The reaction SiH2Cl2(g) → SiH2Cl* + Cl* (dissociative adsorption) at the two atoms of one dimer (bare Si and bare Si) on chlorine-passivated (2×1) reconstruction of the silicon (001) surface, outside the reaction site (cell cross-section 2.36 nm² parallel to the surface) was studied in transition-state theory on HSE06-D3(BJ)//r2SCAN+rVV10 with a ωB97M-V cluster correction (remark: r2SCAN+rVV10 missed its lab check on barriers), where its log10 of the number of barrier crossings per second per free site from the gas at 1 Torr, 400 °C equals 4.6, its log10 of the number of barrier crossings per second per free site from the gas at 1 Torr, 600 °C equals 3.9, its log10 of the number of barrier crossings per second per free site from the gas at 1 Torr, 800 °C equals 3.5, its log10 of the number of barrier crossings per second per free site from the gas at 1 Torr, 1000 °C equals 3.2, its log10(k/s⁻¹) from the adsorbed state at 400 °C equals 10.5 and its log10(k/s⁻¹) from the adsorbed state at 600 °C equals 10.9.
Within transition-state theory on HSE06-D3(BJ)//r2SCAN+rVV10, the ligand transfer F* + Hhfac → hfac* + HF, which hands hfac to a top Si atom (originally bonded to 3 O and 1 F) on amorphous SiO₂ (4.1 F nm⁻²) (simulation cell with a 1.45 nm² cross-section parallel to the surface) (remark: r2SCAN+rVV10 missed its lab check on barriers; a lower path may exist; one patch of a glass that a learned potential made) is found to have a common logarithm of the reaction frequency per free site in s⁻¹ at 150 °C, gas supplied at 1 Torr of -12.6, a common logarithm of the reaction frequency per free site in s⁻¹ at 250 °C, gas supplied at 1 Torr of -10.4, a common logarithm of the reaction frequency per free site in s⁻¹ at 350 °C, gas supplied at 1 Torr of -8.8, a log10(k/s⁻¹) from the adsorbed state at 150 °C of -6.2, a log10(k/s⁻¹) from the adsorbed state at 250 °C of -2.8 and a log10(k/s⁻¹) from the adsorbed state at 350 °C of -0.4.